[DFT (r2SCAN)] P substituting for Cu at the (112)[1-10] symmetric tilt grain boundary in θ-CuAl2, 1.21 solute atoms/nm² (remark: not checked against measurements; may include another fault beside the boundary; a lower structure may exist): segregation energy relative to the equivalent site in bulk CuAl2 (negative if bound), most stable site = -0.15 eV